When Ti4Ni4Ge7 (space group #139) is calculated with r²SCAN, the E_form is -0.5 eV/atom.
When LiCu2AsS4 (space group I-42m) is calculated with derived from AFQMC on cohesion (with the RPA's size correction), the correlation contribution to E_coh is 1.85 eV/atom.
We ran r²SCAN+rVV10 on Sb8Se3 (space group R-3m) and found that its volume per atom is 29 Å³ per atom.
When the (1-11) surface of MnGa2 (space group P-1) is calculated with r²SCAN, the surface formation energy is 0.8 J m⁻².
When SrAlIO6 (space group #163) is calculated with r²SCAN, the shear modulus of elasticity is 56 GPa and the Young's modulus (Y) is 144 GPa.
We ran r²SCAN on BaPtGe (space group #198) and found that its net spin moment is 0.0 μ_B/atom.
When the (0001) facet of FeCo6 (space group #148) is calculated with r²SCAN, the WF is 5.1 eV.
We ran r²SCAN on Pt6Si5 (space group #11) and found that its volume per atom is 15 Å³ per atom.
When the (211) surface of Zr3Cu3C (space group Fd-3m) is calculated with r²SCAN, the surface formation energy is 2.0 J m⁻².
We ran r²SCAN+rVV10 on K2SnAs2Se6 (space group P-3) and found that its K0 is 29 GPa.
When Rb3ScCl6 (space group #225) is calculated with r²SCAN, the net spin moment is 0.0 μ_B/atom.
When the (101) facet of MnSiB (space group #11) is calculated with r²SCAN, the surface formation energy is 2.2 J m⁻².